r²SCAN run on antiperovskite Ca₃SnN finished: spectral reflectance R(λ) at 450 nm = 25 %, spectral reflectance R(λ) at 550 nm = 19 %, spectral reflectance R(λ) at 633 nm = 8 %, spectral reflectance R(λ) at 650 nm = 8 %
r²SCAN run on CaCo₄In₆ (I4̄2m, No. 121) finished: DOS at the Fermi level = 0.15 per eV per atom